First-principles data

According to HISS, C3S8 (No. 2) (P = 1.5 GPa) has a computed band gap of 2.35 eV.
According to r2SCAN+D3(BJ), PtSe8SnTi2 (No. 10) has a computed band gap of 0.00 eV.
At the HSE06 level, Zr6RuO (P-1) shows a computed band gap of 0.00 eV.
At the PBEsol level, HfCuSiP (P4/nmm) shows a computed band gap of 0.00 eV.
According to HSE06, Lu2O3 (lutetia) (No. 63) (-2% equibiaxial strain in (010)) has a computed band gap of 3.97 eV. Experiment gives unstrained Lu2O3 (cubic, Ia-3) a band gap of 5.8 eV.
At the MS-B86bl level, Sr3Ca3As4Bi2 (P-62m) shows a computed band gap of 0.00 eV.
At the LDA level, Zr4NiPt3Ge4 (Pm) (+3% uniaxial strain along [010]) shows a computed band gap of 0.00 eV.
At the HSE06 level, Ga3MnSr (No. 221) shows a computed band gap of 0.00 eV.
At the vdW-DF-cx level, CdGeLi2S3Te (No. 8) shows a computed band gap of 1.34 eV.
According to r²SCAN, Fe7Pd3 (No. 12) (collinear AFM, moments changing sign from one (010) plane to the next) has a computed band gap of 0.00 eV.
According to r²SCAN, Cl2HfSe (No. 160) has a computed band gap of 1.74 eV.
At the N12-SX level, ordered PbS0.25Se0.25Te0.5 (No. 65) shows a computed band gap of 0.57 eV.
According to HISS, Au4Ca3Nb (No. 123) has a computed band gap of 0.00 eV.
At the BEEF-vdW level, Sr2TiIrO6 (C2/m) shows a computed band gap of 0.00 eV.
At the HSE06 level, HgZnSe2 (Ima2) shows a computed band gap of 0.87 eV.
According to DD-r2SCANH, thoreaulite (O6SnTa2) has a computed band gap of 3.59 eV.